[DFT (r2SCAN)] monoclinic Ca4NdO5 [C2/m]: density = 4.48 g/cc, formation energy ΔE_cp relative to the most competing phases = 61 meV per atom, total DOS at the Fermi energy = 0.16 per eV per atom